Calculated properties

[r2SCAN, harmonic] monoclinic CsRb11(OCN)12 [C2, No. 5]: lowest optical phonon at Γ (negative if imaginary) by r2SCAN = 46 cm⁻¹, highest phonon at Γ without the LO shift by r2SCAN = 2224 cm⁻¹, lowest phonon among the waves that double the cell (negative if imaginary) by r2SCAN = 29 cm⁻¹, most imaginary phonon (negative, or 0 if there is none) by r2SCAN = 0 cm⁻¹, top of the phonon spectrum by r2SCAN = 2245 cm⁻¹, mean phonon frequency by r2SCAN = 470 cm⁻¹
[r²SCAN] trigonal Sm18Si4As17 [P-3m1, No. 164], wavelength: 633, thickness: 10: least plasma energy over polarisations = 0.72 eV, ratio of the second-greatest to the greatest of the three principal plasma energies = 1, reflectance at 633 nm = 36 %, plasmonic quality −ε1/ε2 at 633 nm = 0.00, lightness L* = 66, redness a* = 1
[r²SCAN] tetragonal La2Ir2In intermetallic [P4/mbm, No. 127]: formation energy = -0.71 eV/atom
[r2SCAN+rVV10] monoclinic Ag2MgSiSe3S [Cm, No. 8]: volume = 23.9 Å³/atom
[r²SCAN] trigonal Zr27O11 (zirconium oxide) [P321, No. 150]: bulk modulus = 147 GPa
[r²SCAN] tetragonal SrRuSi (strontium ruthenium silicide) [P4/nmm, No. 129]: density = 4.70 g/cm³, energy above competing phases = -17 meV/atom, cohesive energy = 4.90 eV/atom, states at Fermi level = 0.28 per eV per atom
[r2SCAN+rVV10] orthorhombic PtZn2 intermetallic [Cmmm, No. 65]: bulk modulus = 167 GPa
[r²SCAN] half-Heusler MgPtSb [F-43m, No. 216]: shear modulus = 40 GPa, Young's modulus = 106 GPa
[HSE06 with spin-orbit coupling where it matters, over all directions] monoclinic BaMg2CdAl2Ge2O10F2 [C2, No. 5], carriers: electrons: electron effective mass = 0.43 m_e
[optB86b-vdW] tetragonal ThSnO2F2 [P4mm, No. 99]: formation energy = -3.20 eV/atom
[r²SCAN] rhombohedral Mg24IrN15 (magnesium iridium nitride) [R-3, No. 148], (11-20) surface plane: surface energy = 1.32 J/m2
[GGA-PBEsol] trigonal Ti2Fe3Sb (titanium iron antimonide) [P-3m1, No. 164]: computed band gap = 0.00 eV